* atomic H adsorbed on Ru(0001) precovered with 1.3 dmbd per nm², 1.59 nm² cell, dmbd: 2,3-dimethylbutadiene: rev-vdW-DF2 net charge of the adsorbed species by Bader analysis -0.27 e, adsorption-induced work function shift Δφ 0.05 eV, harmonic ν<sub>max</sub> of the adsorbate 1083 cm-1